First-principles data

With r2SCAN ΔSCF on r2SCAN+rVV10 geometries, we obtain for a Si atom (in H2ISi; bonded to 2 H and I, and to Cl of the surface) of reacted SiH2I2 (split into ClH2ISi (with Cl from the slab, with no bond to the surface) and I (on Si)) on Si(100)-(2×1), with one Cl on each dimer atom (coverage 0.85 per nm²) (remark: its lab check passed, but had no case like this; other products may be lower) a core-level Si 2p3/2 binding energy (from the vacuum level of the adsorbate-free surface, calibrated to one measured line) of 107.57 eV, a core-level Si 2p3/2 binding-energy shift (relative to the substrate's own line) of 2.65 eV, an initial-state part of the Si 2p3/2 shift (relative to the substrate's own line) of 0.78 eV and a final-state (screening) part of the Si 2p3/2 shift (relative to the substrate's own line) of 1.87 eV.

With HSE06 ΔSCF on r2SCAN+rVV10 geometries, we obtain for a Si atom (in C3H9OSi; bonded to O and 2 C, and to O of the surface) of the adsorbed product of the step O-SiMe3* + H2O2 → O-SiMe2(OMe)* + H2O (earlier: SiMe3(NMe2) binds at O-H and loses NMe2 as HNMe2) on α-cristobalite SiO2(101) with 4.9 single silanols per nm² (coverage 0.61 per nm²) (remark: its lab check passed, but had no case like this; the product may have lower forms) a core-level Si 2p3/2 binding energy (from the vacuum level of the adsorbate-free surface, calibrated to one measured line) of 107.37 eV and a core-level Si 2p3/2 binding-energy shift (relative to the substrate's own line) of -1.32 eV.